Simulation summary

compound  case  method  remark  result
In₀.₆₈₇₅Ga₀.₃₁₂₅P₀.₄₃₇₅Sb₀.₅₆₂₅/Al₀.₅₆₂₅Ga₀.₄₃₇₅As₀.₂₅Sb₀.₇₅ heterostructure, coherently strained to (001)-oriented GaSb  -  HSE06 with spin–orbit coupling  -  conduction band offset of Al₀.₅₆₂₅Ga₀.₄₃₇₅As₀.₂₅Sb₀.₇₅ with respect to In₀.₆₈₇₅Ga₀.₃₁₂₅P₀.₄₃₇₅Sb₀.₅₆₂₅ 0.652 eV; valence band offset of In₀.₆₈₇₅Ga₀.₃₁₂₅P₀.₄₃₇₅Sb₀.₅₆₂₅ with respect to Al₀.₅₆₂₅Ga₀.₄₃₇₅As₀.₂₅Sb₀.₇₅ -0.051 eV; calculated bandgap of In₀.₆₈₇₅Ga₀.₃₁₂₅P₀.₄₃₇₅Sb₀.₅₆₂₅ 0.567 eV; calculated bandgap of Al₀.₅₆₂₅Ga₀.₄₃₇₅As₀.₂₅Sb₀.₇₅ 1.169 eV
Mo0.75W0.25Se2 on WTeS  -  HSE06 with r²SCAN's spin-orbit shift  -  calculated bandgap of WTeS 1.649 eV; calculated bandgap of Mo₀.₇₅W₀.₂₅Se₂ 1.776 eV
orthorhombic InGaN₂(010) [wurtzite (10-10)] covered by orthorhombic AlGaN₂(100) [wurtzite (11-20)]  -  r²SCAN+rVV10 with HSE06 band edges  -  valence band offset of AlGaN₂ with respect to InGaN₂ -0.36 eV; conduction band offset of AlGaN₂ with respect to InGaN₂ 2.44 eV
Fe(110) on monoclinic tungsten trioxide-structured WO₃(1̄01)  -  r²SCAN+rVV10  -  interfacial distance 1.34 angstrom
NbRh₃–SiGe(001) interface  -  r²SCAN  -  areal energy density of the interface -0.41 J/m2
a-Hf₀.₇Sn₀.₃O₂/Si  -  r²SCAN  a learned potential made the glass; this method failed its lab check  insulator density 7.950 g/cc; ion-clamped dielectric constant of the insulator 3.957
R-3m LaCuO2(01-12) on R-3m RbSmSe2(11-20)  -  r²SCAN+rVV10  -  W_sep 1.05 J/m2; d_min (film–substrate) 2.28 angstrom; interface dipole -0.74 eV
rhombohedral Bi(011̄2)/orthorhombic ZnSiN₂(010) junction  -  r²SCAN+rVV10  this method failed a lab check: work of separation  W_sep 0.57 J/m2
WIr₃–AlGaN₂(0001) interface  -  r²SCAN  -  areal energy density of the interface 1.77 J/m2
SrSnO3/LaScO3 on SrSnO3(001)  -  a dielectric-dependent hybrid with spin–orbit coupling  this method failed a lab check: barrier for electrons  conduction band offset of LaScO₃ with respect to SrSnO₃ 2.541 eV
In0.5Ga0.5P/In0.375Ga0.625As0.3125P0.6875 on GaAs(001)  -  HSE06 with spin–orbit coupling  -  conduction band offset of In₀.₃₇₅Ga₀.₆₂₅As₀.₃₁₂₅P₀.₆₈₇₅ with respect to In₀.₅Ga₀.₅P -0.127 eV; valence band offset of In₀.₅Ga₀.₅P with respect to In₀.₃₇₅Ga₀.₆₂₅As₀.₃₁₂₅P₀.₆₈₇₅ -0.202 eV; calculated bandgap of In₀.₅Ga₀.₅P 1.940 eV; calculated bandgap of In₀.₃₇₅Ga₀.₆₂₅As₀.₃₁₂₅P₀.₆₈₇₅ 1.611 eV
hexagonal LaBr₃(101̄0)/tetragonal Cs₂HgO₂(101) junction  -  r²SCAN+rVV10  -  W_sep 0.57 J/m2; d_min (film–substrate) 2.16 angstrom; interface dipole 2.90 eV
La₀.₅Y₀.₅Sc₀.₅In₀.₅O₃/SrHfO₃ heterostructure, coherently strained to (001)-oriented SrHfO₃  -  a dielectric-dependent hybrid with spin–orbit coupling  this method failed a lab check: barrier for electrons  conduction band offset of SrHfO₃ with respect to La₀.₅Y₀.₅Sc₀.₅In₀.₅O₃ -0.289 eV
H as an interstitial at the interface of CoSi2(001) on Si0.5Ge0.5(001)  1.62×10¹⁴ per cm²  HSE  a nearly equal site gives another shift; the contact is strongly strained; an idealized interface; the same calculation in r2SCAN failed its lab check  ΔE_seg (Si₀.₅Ge₀.₅ bulk → interface) -1.19 eV; ΔE_seg (CoSi₂ bulk → interface) 0.28 eV; impurity transfer energy from bulk Si₀.₅Ge₀.₅ to bulk CoSi₂ -1.47 eV
P-6m2 WN(10-10) on Cmcm YGe(111)  -  r²SCAN+rVV10  -  W_sep 1.77 J/m2; d_min (film–substrate) 2.34 angstrom; contact potential difference Φ(WN) − Φ(YGe) 1.34 eV
CrSi–Si(111) interface, with Be segregation  -  r²SCAN  -  areal energy density of the interface 0.92 J/m2